## monoclinic hafnium oxide, zirconium-tantalum pair (Zr_Hf–Ta_Hf), charge 0, spin 1/2, about C1 symmetry, nucleus: Ta with 7 O at 2.01 to 2.23 Å, part of the defect and with the most spin
DD-PBE0 on HSE06 geometries results
remark: transition-metal guests' couplings missed their lab check; the orbital term is left out, and may be large; the isotropic part lacks core polarization
dipolar hyperfine coupling constant of ¹⁸¹Ta (T in A∥ = a_iso + 2T): 82.2 MHz

## OH-terminated α-cristobalite SiO2(101) with 4.9 single Si-OH groups per nm², gain peak (mostly the Si-O stretch of O bonded to Hf and Si) in the infrared difference spectrum (after less before, reacting groups only, field normal to the surface, 20 cm-1 line width) of the step O-H* + Hf(OEt)4 → O-Hf(OEt)3* + EtOH, cell covering 1.6 square nanometres
r2SCAN+rVV10 results
remark: not checked against measurements; the product may have lower forms
ΔIIR gained per cell (equal-height single line): 270 km/mol